* Zr₅SnN₈ (F4̄3m): r2SCAN bulk modulus B 210 GPa
* Tl₂Te (thallous telluride) (P3̄m1), +1.5% biaxial strain parallel to (0001): HSE06 c lattice constant 5.496 Å, density ρ 7.839 g/cm^3, average nearest-neighbor distance ⟨dNN⟩ 3.261 Å, minimum first-shell distance around Tl 3.261 Å, out-of-plane strain ε⊥ for the (0001) orientation -2.447 %
* Mg₂Hg₂ZnS₅ (R3m): PET-OMat-S (machine-learned potential) C44 17.45 GPa, Voigt-Reuss-Hill Poisson ratio ν_VRH 0.340, polycrystalline longitudinal sound velocity 4.144 km/s, transverse elastic wave velocity in the polycrystal 2.040 km/s, Debye temperature ΘD from the average sound velocity 236.3 K
* TiMoN2 (Pmm2): RPA@r²SCAN formation energy -1.1 eV atom⁻¹